formula & case & method & remark & result \\
\hline
the first transition state in the aqueous cleavage of the Si-N bond of SiF3-NHSiH3 (a cluster model of silicon nitride) by HF2⁻ with NH4⁺ & 3 further explicit waters, etchant at 1 mol/L, its parts already together, associative path; at this point: Si-F forms & B3LYP-D4/C-PCM & the vibrations don't confirm a saddle & Si(central)–N(leaving) bond length 1.662 Å; modulus of the imaginary frequency ωi 29 cm^-1; incipient Si–F bond length 3.260 Å; angle between the forming bond and the leaving-group bond 61 degrees \\
fourth transition state in the aqueous cleavage of the Si-N bond of Si(NH2)2F-NHSiH3 (a cluster model of silicon nitride) by NH2OH (by its O) & 3 further explicit waters, etchant at 1 mol/L, associative path; at this point: H transfer & B3LYP-D4/C-PCM & - & Si(central)–N(leaving) bond length 1.729 Å; modulus of the imaginary frequency ωi 888 cm^-1 \\
fourth transition state in the aqueous cleavage of the Si-N bond of SiF3-N(SiH3)2 (a cluster model of silicon nitride) by acid hydrolysis with H3O⁺ & 3 further explicit waters, etchant at 1 mol/L, associative path; at this point: Si-N breaks & B3LYP-D4/C-PCM & - & Si(central)–N(leaving) bond length 2.548 Å; modulus of the imaginary frequency ωi 93 cm^-1 \\
fourth transition state in the aqueous cleavage of the Si-N bond of Si(NH2)3-N(SiH3)2 (a cluster model of silicon nitride) by H3PO4 & 3 further explicit waters, etchant at 1 mol/L, associative path; at this point: Si-O forms and H transfer & B3LYP-D4/C-PCM & - & Si(central)–N(leaving) bond length 1.719 Å; modulus of the imaginary frequency ωi 72 cm^-1; incipient Si–O bond length 3.018 Å; angle between the forming bond and the leaving-group bond 172 degrees \\
second intermediate for Si-N bond breaking in silicon nitride wet etching (cluster model Si(NH₂)(OH)₂-N(SiH₃)₂, aqueous, H2O attack assisted by H₃PO₄) & 3 further explicit waters, etchant at 1 mol/L, associative path; at this point: adduct & B3LYP-D4/C-PCM & - & Si(central)–N(leaving) bond length 1.759 Å \\
fifth transition state in the aqueous cleavage of the Si-N bond of SiF3-N(SiH3)2 (a cluster model of silicon nitride) by water (helped by F⁻) & 3 further explicit waters, etchant at 1 mol/L, associative path; at this point: H transfer & B3LYP-D4/C-PCM & - & Si(central)–N(leaving) bond length 1.824 Å; modulus of the imaginary frequency ωi 566 cm^-1 \\
TS2 for Si–N bond cleavage in Si(NH₂)₂F–NHSiH₃ (silicon nitride cluster model) by H₂F₃⁻ in water & 3 further explicit waters, etchant at 1 mol/L, associative path; at this point: H transfer & B3LYP-D4/C-PCM & - & Si(central)–N(leaving) bond length 1.717 Å; modulus of the imaginary frequency ωi 834 cm^-1 \\
intermediate in the aqueous cleavage of the Si-N bond of Si(OH)3-NHSiH3 (a cluster model of silicon nitride) by acetic acid & 3 further explicit waters, etchant at 1 mol/L, associative path; at this point: adduct & B3LYP-D4/C-PCM & - & Si(central)–N(leaving) bond length 1.976 Å \\
second intermediate in the aqueous cleavage of the Si-N bond of Si(CH3)2(NH2)-NHSiH3 (a cluster model of SiCN) by acid hydrolysis with H3O⁺ & 3 further explicit waters, etchant at 1 mol/L, associative path; at this point: adduct & B3LYP-D4/C-PCM & - & Si(central)–N(leaving) bond length 2.075 Å; silicon–oxygen distance in the new bond 1.673 Å; angle of the new bond relative to the bond to the leaving group 84 degrees \\
the fourth transition state in the aqueous cleavage of the Si-N bond of Si(NH2)2(OH)-NHSiH3 (a cluster model of silicon nitride) by HF2⁻ & 3 further explicit waters, etchant at 1 mol/L, associative path; at this point: Si-N breaks & B3LYP-D4/C-PCM & - & Si(central)–N(leaving) bond length 2.407 Å; modulus of the imaginary frequency ωi 142 cm^-1 \\
the reactant complex of the gas-phase reaction Si(CH3)2(N(CH3)2)2 + Si(OH)2(OSiH3)2 → Si(CH3)2(N(CH3)2)(OSi(OH)(OSiH3)2) + HN(CH3)2 & singlet; second reactant: a molecular model of a geminal silanol; surface modeled: silica & ωB97X-D3(BJ) & - & silicon–nitrogen distance for the bond that the reaction cleaves 1.75 Å; Si-N Mayer bond order (bond broken by the reaction) 0.98; hydrogen–oxygen distance for the bond that the reaction cleaves 0.99 Å; H-O Mayer bond order (bond broken by the reaction) 0.88; Si-O bond distance (bond that forms during the reaction) 3.83 Å; MBO of the Si–O bond that forms in the reaction 0.00 \\
fifth transition state in the aqueous cleavage of the Si-N bond of Si(NHSiH3)F2-NHSiH3 (a cluster model of silicon nitride) by HF with H3O⁺ & 3 further explicit waters, etchant at 1 mol/L, its parts already together, associative path; at this point: H transfer & B3LYP-D4/C-PCM & - & Si(central)–N(leaving) bond length 1.955 Å; modulus of the imaginary frequency ωi 402 cm^-1 \\
the second transition state in the aqueous cleavage of the Si-N bond of Si(OH)3-N(SiH3)2 (a cluster model of silicon nitride) by HF2⁻ & 3 further explicit waters, etchant at 1 mol/L, associative path; at this point: H transfer & B3LYP-D4/C-PCM & - & Si(central)–N(leaving) bond length 1.932 Å; modulus of the imaginary frequency ωi 643 cm^-1 \\
second transition state in the aqueous cleavage of the Si-N bond of Si(NHSiH3)2(OH)-NHSiH3 (a cluster model of silicon nitride) by water (helped by H2PO4⁻) & 3 further explicit waters, etchant at 1 mol/L, associative path; at this point: H transfer & B3LYP-D4/C-PCM & - & Si(central)–N(leaving) bond length 1.878 Å; modulus of the imaginary frequency ωi 395 cm^-1 \\
gas-phase silylation Ru(Me-amd)2(CO)2 + Si2H6 → Ru(Me-amd)(SiH3)(CO)2 + SiH3N(C(CH3)(NCH3))(CH3) & Me-amd: N,N'-dimethylacetamidinate & ωB97X-D3(BJ) & - & interatomic distance R(Si-N) of the newly created bond in the second product 1.76 Å; Mayer bond index for the Si-N bond formed in the second product 1.14; Hirshfeld (stockholder) charge on the second product's Si atom 0.32 e \\
first transition state in the aqueous cleavage of the Si-N bond of Si(NHSiH3)2(NH2)-NH2 (a cluster model of silicon nitride) by acid hydrolysis with H3O⁺ & 3 further explicit waters, etchant at 1 mol/L, associative path; at this point: Si-O forms & B3LYP-D4/C-PCM & the vibrations don't confirm a saddle & Si(central)–N(leaving) bond length 1.720 Å; modulus of the imaginary frequency ωi 28 cm^-1; incipient Si–O bond length 2.603 Å; angle between the forming bond and the leaving-group bond 81 degrees \\